DFT results

compound; space group; case; method; remark; result
wurtzite AlN; P63mc; C on N's site next to Li on Al's site, charge 0, spin 1/2, about Cs symmetry, nucleus: N with 1 C at 1.55 Å and 3 Al at 1.87 to 2.04 Å, 1.55 Å from the atom with the most spin; r2SCAN on HSE06 geometries; this charge is never the stable one; "¹⁴N nuclear quadrupole coupling constant 3.85 MHz; site spin magnetisation (Voronoi-cell integration) 0.085 electrons"
cubic BN; -; hydrogen interstitial complexed with a nitrogen-site vacancy, charge +1, spin 1/2, about C3v symmetry, nucleus: N with 4 B at 1.54 to 1.56 Å, 2.21 Å from the atom with the most spin, mean of 3 alike; DD-PBE0 on HSE06 geometries; the sign means little, as η is near 1; ¹⁴N nuclear quadrupole coupling constant 0.23 MHz
wurtzite GaN; P63mc; Be on Ga's site next to a vacancy of Ga, charge -2, spin 1, about C1 symmetry, nucleus: N with 3 Ga at 1.92 to 1.93 Å, 3.63 Å from the atom with the most spin; r2SCAN on HSE06 geometries; -; "¹⁴N nuclear quadrupole coupling constant 3.52 MHz; site spin magnetisation (Voronoi-cell integration) 0.775 electrons"